Computed values

crystal  system  theory  remark  result
clean w-ZnO(10-10)  reaction InMe3 → InMe2* + Me* (dissociative adsorption), lateral cell area of 1.34 nm²  RPBE//r2SCAN+rVV10  r2SCAN+rVV10 missed its lab check on barriers; a lower path may exist  activation barrier (from the adsorbed state) 0.84 eV; transition-state energy (relative to the separated reactants) 0.18 eV; reverse barrier 0.76 eV
loss of one H atom from adsorbed BH3 to the Rh(211) surface, leaving BH2* and H*, at a chlorine precoverage of 5.6 atoms per nm²  lateral cell area: 1.07 nm²  harmonic transition-state theory on optB88-vdW//rev-vdW-DF2  the same calculation in rev-vdW-DF2 missed its lab check on clean surfaces' barriers  log10 of the forward rate constant in s⁻¹ (200 °C) 13.0; log10 of the forward rate constant in s⁻¹ (300 °C) 13.1; log10 of the forward rate constant in s⁻¹ (400 °C) 13.1; log10 of the backward rate constant in s⁻¹ (300 °C, per site at unit coverages) 9.5
dangling Si bond with mixed Si2O back-bonding and added H, near the interface of Al2O3/SiO2 on Si(001)  0.6 Å deep in Si, interface 1, top SiO2/Si(001) interface  r2SCAN  one site in one model; shallow levels aren't counted; a lower structure may be missing  stable charge across the gap of Si 0.00 e
amorphous In-Zn oxide (In:Zn = 1:3)  O atom (of a hydroxyl; neighbours In at 2.10 Å (which has 6 O), In at 2.20 Å (5 O), In at 2.32 Å (6 O); H at 0.973 Å; 0.97 Å from the defect) at interstitial H (charge +1; as a hydroxyl; nearest metals Zn at 2.3 Å, In at 2.5 Å, In at 2.5 Å, In at 2.7 Å and In at 2.8 Å)  r2SCAN with half a core hole  such values missed their lab check; a learned potential made the glass  shift of the onset of the O K-edge absorption (relative to the same atom without the defect) 2.49 eV; shift of the centroid of the O K-edge absorption (relative to the same atom without the defect) 1.44 eV